* zincblende gallium arsenide, vacancy-Si pair (V_Ga–Si_Ga), charge -2, Cs symmetry, local vibrational mode: the highest of 3: r²SCAN share of the mode's kinetic energy (on the defect's Si) 0.82, share of the mode's kinetic energy (on an As 2.36 Å from the defect's Si) 0.10, share of the mode's kinetic energy (on an As 2.40 Å from the defect's Si) 0.05, angle of the motion from a ⟨110⟩ direction (for the defect's Si) 8 degrees